Simulation summary

Formula  Symmetry  Functional  Result
CaEuPdPtGe6  Amm2, orthorhombic  AM05+U+SOC  calculated band gap 0.00 eV
Ta3MoGa2C2  P3m1  HSE06  calculated band gap 0.00 eV
WAlB  Cmcm  LDA  volume per atom 11.3 Å³ per atom
RhAl  R-3m, rhombohedral  LDA  density of electronic states g(E) within roughly 0.4 eV on either side of the Fermi level 0.344 states/eV per atom